According to rev-vdW-DF2, the reaction H2* → 2 H* on Si-terminated PtSi(011) (axes b < a < c) precovered with 5.1 CH3 per nm² (1.58 nm² cell) has a H-H distance in the transition state (breaking bond) of 1.17 Å, a magnitude of the transition state's imaginary frequency (rigid slab) of 862 cm-1, a net Bader charge on the adsorbate in the transition state of -0.01 e and a zero-point correction to the forward barrier of -0.01 eV.
According to rev-vdW-DF2, the reaction H$_{2}$* → 2 H* on Al/Sc-terminated Al$_{3}$Sc(111) precovered with 8.6 CH$_{3}$ per nm² (1.16 nm² cell) has a H-H distance in the transition state (breaking bond) of 1.13 Å, a magnitude of the transition state's imaginary frequency (rigid slab) of 1062 cm-1, a net Bader charge on the adsorbate in the transition state of -0.74 e and a zero-point correction to the forward barrier of -0.01 eV.